First-principles data

| compound | space group | method | result | experimental value |
|---|---|---|---|---|
| Cu2CdSiS4 | I-42m | r2SCAN+rVV10 | mass density 4.36 g/cc; E_compound − E_competing phases -15 meV atom⁻¹; E_coh 3.98 eV/atom | Cu2CdSiS4 (orthorhombic, Pmn21): density = 4.27 g/cm³ (X-ray density) |
| BaCu2ThTe4 | C2/m | DFT-PBEsol | net magnetic moment μ 0.00 μB per atom | - |
| Mg₂ScO₂(BO₃) | Pm, #6 | DFT (r2SCAN) | heat of formation -3.13 eV/atom | - |
| CoF₃ | C2, #5 | DFT (r2SCAN) | mass density 3.57 g/cc; E_compound − E_competing phases 38 meV atom⁻¹; E_coh 3.96 eV/atom | CoF3 (R-3c): cohesive energy = 3.77 eV per atom (heats of formation); CoF3 (hexagonal, R-3c): density = 3.88 g/cm³ |
| (H3O)Cl5 | Cm | PBE+D3 | volume per atom 20.3 Å³ per atom | - |
| Y₄Rh₇Ge₆ | Im-3m, #229 | DFT (r2SCAN) | minimum plasma energy ħω_p over all directions 2.83 eV; largest principal value of the plasma frequency tensor 2.83 eV; root mean square Fermi velocity 3.13 10⁵ m/s; ρλ 20.8 10⁻¹⁶ Ω m²; ρ0λ along the optimal transport axis 20.8 10⁻¹⁶ Ω m²; resistivity scaling figure of merit ρ0 × λ (worst axis) 20.8 10⁻¹⁶ Ω m² | - |
| ScPt₂B | P6₂22, #180 | DFT (r2SCAN) | volume per atom 15.1 Å³ per atom | - |
| Th₃NiAs₆ | P2₁/m, #11 | DFT (r2SCAN) | net magnetic moment μ 0.00 μB per atom | - |